Simulation summary

Compound & Symmetry & Functional & Result \\
\hline
CsCl-type LaZn & - & r2SCAN meta-GGA & ε″ (interband, 3 eV) 7.9; ε″ (interband, 5 eV) 6.1 \\
YRh$_2$Ga$_5$ & Immm, no. 71 & r2SCAN meta-GGA & reflectivity at 450 nm 54 %; reflectivity at 550 nm 54 %; reflectivity at 633 nm 55 %; reflectivity at 650 nm 56 % \\
TiGeSi & Fdd2, no. 43 & r2SCAN meta-GGA & n(Si 3p) per atom summed over filled states 2.7; mean energy of the filled silicon 3p states measured from the Fermi level -3.85 eV \\
NpCr2Si2C & P4/mmm & r2SCAN meta-GGA & partial DOS of Np 6d states at E$_F$ per eV and Np atom 0.23; partial DOS of Np 5f states at E$_F$ per eV and Np atom 0.67; partial DOS of Cr 3d states at E$_F$ per eV and Cr atom 0.44; partial DOS of Si 3p states at E$_F$ per eV and Si atom 0.091; partial DOS of C 2p states at E$_F$ per eV and C atom 0.048 \\
C8H18ClLiN2O4 & Fdd2 & r2SCAN+rVV10 shifted to the HSE06 gap & n(0) 1.55; clamped-ion dielectric permittivity ε(∞) 2.41; optical constant n at 589 nm 1.57; birefringence in the long-wavelength limit 0.028; birefringence at 589 nm 0.029; Abbe number 57 \\
LaPt$_3$P & I4mm, no. 107 & r2SCAN meta-GGA & plasma energy 3.71 eV; v$_F$,rms 4.63 ×10⁵ m/s; ρ$_{0λ}$ product 17.4 ×10⁻¹⁶ Ω m²; lowest free-carrier plasma energy 3.62 eV; highest plasma frequency ω$_p$ in any direction 3.88 eV; resistivity scaling figure of merit ρλ for the best axis 16.9 ×10⁻¹⁶ Ω m² \\
BaCoTeO$_5$ & C2/c, no. 15 & r2SCAN+U & n(Ba 5p) per atom summed over filled states 5.9; barium 5p band centre (filled states only, valence band top at zero) -10.54 eV; n(Co 3d) per atom summed over filled states 7.2; cobalt 3d band centre (filled states only, valence band top at zero) -2.71 eV; n(Te 5s) per atom summed over filled states 0.7; tellurium 5s band centre (filled states only, valence band top at zero) -10.22 eV \\
C$_{22}$H$_{14}$N$_8$O$_{14}$ & P$\bar{1}$, no. 2 & r2SCAN+rVV10 & calculated bandgap energy 2.1 eV \\
Ta4SiSe8 & F-43m & HSE06 hybrid DFT & calculated bandgap energy 0.0 eV \\
YIr2In7 & I4/mmm & r2SCAN meta-GGA & reflectivity at 450 nm 46 %; reflectivity at 550 nm 58 %; reflectivity at 633 nm 55 %; reflectivity at 650 nm 54 % \\
Cs$_2$SiO$_2$(OH)$_2$ & P$\bar{1}$, no. 2 & r2SCAN meta-GGA & effective mass of holes in a direction inclined at 6° to [10$\bar{1}$] 4.2 m_e; effective mass of holes in a direction inclined at 8° to [1$\bar{1}$1] 22 m_e; effective mass of holes in a direction inclined at 19° to [110] 49 m_e \\
NiHg & Pm$\bar{3}$m, no. 221 & r2SCAN meta-GGA & density of states at the Fermi level 0.58 per eV per atom \\